Computed values

crystal  symmetry  method  gravimetric heat capacity at constant volume (298 K) [J g⁻¹ K⁻¹]
K<sub>6</sub>MnTe<sub>4</sub>  P6<sub>3</sub>mc  r2SCAN+rVV10  0.336
Sr<sub>2</sub>AuBi  Fm-3m  r2SCAN+rVV10  0.169
RbCd(CO<sub>3</sub>)F  P-6c2  r²SCAN  0.463
Sb2S3  C2/m  r2SCAN+rVV10  0.342
CsBiZnTe<sub>3</sub>  Cmcm  r2SCAN+rVV10  0.186
KCuZrF<sub>7</sub>  Cmcm  r²SCAN  0.649
BaW<sub>2</sub>O<sub>6</sub>  C2/m  r2SCAN+U  0.285
dolomite-type SrSn(BO3)2  R-3  r²SCAN  0.492